With DD-r2SCAN, we obtain for a Hf substitutional on La paired with a N substitutional on O (HfLa–NO) in A-lanthanum sesquioxide (lowest-energy configuration for each charge state) (remark: its two charges lie on unlike sites or axes; not checked against measurements) a trap level E$_t$ − E$_v$ (3+/0) of 2.51 eV, a dε(+3/0)/dP, referenced to the VBM of -12 meV/GPa and a pressure coefficient of E$_C$ − ε(+3/0) of 15 meV/GPa.

With DFT-HSE06, we obtain for As on the Ga site paired with a Ga vacancy (AsGa–VGa) in zinc blende gallium monoarsenide (total spin moment of 2 μB in the +1 charge state and 1 μB in the 0 charge state) (remark: the same atoms are lower as another defect; the spin is unsure) a trap level E$_t$ − E$_v$ (+/0) of 0.11 eV and a trap depth E$_c$ − E$_t$ (+/0) of 1.24 eV.